Computed values

Task: estimate the PBEsol on r2SCAN geometries result for Sb_Ni in a-Ni55W45 (averaged over sites) (remark: the same calculation in r2SCAN missed its lab check; a learned potential made the glass; only 2 sites gave a value; sites were chosen for an easy hop of the host's atom).
Answer: relative activation energy for vacancy hopping vs Ni (barrier difference less binding) -0.62 eV